First-principles data

Calculations on MgCd2SeSTe (Cm) (+1% biaxial strain in the (001) plane) with DFT-PBEsol yield a wavenumber of the lowest-lying optical phonon at the Brillouin zone centre (negative if imaginary) of 45.22 cm⁻¹.
Calculations on Ti2AgAl3 (Cmmm) (-0.75% biaxial strain in the (010) plane) with DFT-r2SCAN yield a wavenumber of the lowest-lying optical phonon at the Brillouin zone centre (negative if imaginary) of 118.5 cm⁻¹.
Calculations on TaNiCu4 (F-43m) with DFT-r2SCAN yield a wavenumber of the lowest-lying optical phonon at the Brillouin zone centre (negative if imaginary) of 87.78 cm⁻¹.
With DFT-PBEsol, we obtain for CsKRb2Mg4Sb4 (I4mm) a wavenumber of the lowest-lying optical phonon at the Brillouin zone centre (negative if imaginary) of 56.59 cm⁻¹.